DFT results

We ran HISS on a neutral Ba vacancy in BaCaMgAu2 [I-4m2] (25-atom cell) and found that its DOS near E_F (about ±0.4 eV) is 0.483 states/eV per atom.